| formula | space group | method | remark | result |
|---|---|---|---|---|
| NaGaSe2 | Pna21 | r²SCAN+rVV10 | - | electrons' least distance to the next band, among the states near their edge 0.56 eV; electron mass in the lightest direction 0.22 mₑ; electron mass in the heaviest direction 0.28 mₑ; distance from the electrons' edge to the other spin's 0.00 eV; electrons' distance to the next band at their edge 0.65 eV; holes' least distance to the next band, among the states near their edge 0.01 eV |
| Li2GeSe3 | Cmc21, no. 36 | r²SCAN+rVV10 | - | electrons' least distance to the next band, among the states near their edge 0.20 eV; electron mass in the lightest direction 0.58 mₑ; electron mass in the heaviest direction 0.90 mₑ; distance from the electrons' edge to the other spin's 0.00 eV; electrons' distance to the next band at their edge 0.42 eV; holes' least distance to the next band, among the states near their edge 0.15 eV |
| Ga2S3 (gallium(III) sulfide) | P21, no. 4 | r²SCAN+rVV10 | - | electrons' least distance to the next band, among the states near their edge 0.21 eV; electron mass in the lightest direction 0.31 mₑ; electron mass in the heaviest direction 0.46 mₑ; distance from the electrons' edge to the other spin's 0.00 eV; electrons' distance to the next band at their edge 0.29 eV; holes' least distance to the next band, among the states near their edge 0.04 eV |
| LiGaSe2 (lithium gallium selenide) | P41212, no. 92 | r²SCAN+rVV10 | - | electrons' least distance to the next band, among the states near their edge 0.00 eV; electron mass in the lightest direction 0.33 mₑ; electron mass in the heaviest direction 0.41 mₑ; distance from the electrons' edge to the other spin's 0.00 eV; electrons' distance to the next band at their edge 0.82 eV; holes' least distance to the next band, among the states near their edge 0.00 eV |
| NaH | Fm-3m | r²SCAN+rVV10 | or more | electrons' least distance to the next band, among the states near their edge 5.00 eV; electrons' distance to the next band at their edge 5.00 eV; holes' least distance to the next band, among the states near their edge 3.00 eV; holes' distance to the next band at their edge 3.00 eV |
| SiS2 (silicon disulfide) | P21/c, no. 14 | r²SCAN+rVV10 | - | electrons' least distance to the next band, among the states near their edge 0.81 eV; electron mass in the lightest direction 0.38 mₑ; electron mass in the heaviest direction 0.88 mₑ; distance from the electrons' edge to the other spin's 0.00 eV; electrons' distance to the next band at their edge 0.95 eV; holes' least distance to the next band, among the states near their edge 0.00 eV |
| ZnBe4Se4S | P21, no. 4 | r²SCAN+rVV10 | - | electrons' least distance to the next band, among the states near their edge 0.07 eV; electron mass in the lightest direction 0.34 mₑ; electron mass in the heaviest direction 1.19 mₑ; distance from the electrons' edge to the other spin's 0.00 eV; electrons' distance to the next band at their edge 0.40 eV; holes' least distance to the next band, among the states near their edge 0.01 eV |
| AsS3 | P321, no. 150 | r²SCAN+rVV10 | - | electrons' least distance to the next band, among the states near their edge 0.21 eV; electron mass in the lightest direction 1.72 mₑ; electron mass in the heaviest direction 1.98 mₑ; distance from the electrons' edge to the other spin's 0.00 eV; electrons' distance to the next band at their edge 0.67 eV; holes' least distance to the next band, among the states near their edge 0.73 eV |
| rhombohedral gallium fluoride | - | DFT (r2SCAN) | or more | electrons' least distance to the next band, among the states near their edge 5.00 eV; electrons' distance to the next band at their edge 5.00 eV |
| As4S6 (arsenic trisulfide) | Fd-3m, no. 227 | r²SCAN+rVV10 | - | electrons' least distance to the next band, among the states near their edge 0.00 eV; electron mass in the lightest direction 1.01 mₑ; electron mass in the heaviest direction 1.01 mₑ; distance from the electrons' edge to the other spin's 0.00 eV; electrons' distance to the next band at their edge 0.00 eV; holes' least distance to the next band, among the states near their edge 0.00 eV |